We ran PET-MAD-S 1.6 (machine-learned potential) on Mg₂CdZnS₄ (space group Cm) and found that its lowest optical phonon frequency at Γ (imaginary shown as negative) is 60.48 cm-1. When β-Ga2O3 (space group C2/m) is calculated with DFT-PBEsol, the lowest optical phonon frequency at Γ (imaginary shown as negative) is 105.6 cm-1, the mean high-frequency relative permittivity is 4.119 and the orientationally averaged refractive index in the long-wavelength limit is 2.030. Experiment gives Ga2O3 (C2/m) an electronic permittivity of 3.57 (β) and a refractive index of 1.93. We ran SevenNet-l3i5 (machine-learned potential) on Sr₄Sb₂Se (space group I4/mmm) and found that its lowest optical phonon frequency at Γ (imaginary shown as negative) is -26.86 cm-1. We ran MACE-MPA-0 (machine-learned potential) on LiNbS3 (space group R-3) and found that its lowest optical phonon frequency at Γ (imaginary shown as negative) is 63.19 cm-1. We ran PET-OMat-S (machine-learned potential) on CsTl2TaSe4 (space group I-42m) and found that its lowest optical phonon frequency at Γ (imaginary shown as negative) is 25.38 cm-1. When SrNi₂Si₂ (space group I4/mmm) is calculated with SevenNet-0 (machine-learned potential), the lowest optical phonon frequency at Γ (imaginary shown as negative) is 92.41 cm-1. We ran PET-OMat-S (machine-learned potential) on SrMn2Te3 (space group P-3m1) (remark: not the ground state) and found that its lowest optical phonon frequency at Γ (imaginary shown as negative) is 41.70 cm-1. We ran DFT-PBEsol on SrB₂S₄ (space group Cccm) and found that its lowest optical phonon frequency at Γ (imaginary shown as negative) is 51.94 cm-1. We ran PET-OMAD-S (machine-learned potential) on CaIn2CdCl6 (space group R3) and found that its lowest optical phonon frequency at Γ (imaginary shown as negative) is 41.59 cm-1. We ran DFT-PBEsol on CsCdCO₃H (space group P6̄m2) and found that its lowest optical phonon frequency at Γ (imaginary shown as negative) is -256.9 cm-1. When PbCaZnS3 (space group Cmcm) is calculated with PET-MAD-S 1.6 (machine-learned potential), the lowest optical phonon frequency at Γ (imaginary shown as negative) is -27.97 cm-1. When Ce₂CoNiN (space group P4/mmm) is calculated with MACE-MPA-0 (machine-learned potential), the lowest optical phonon frequency at Γ (imaginary shown as negative) is -59.88 cm-1.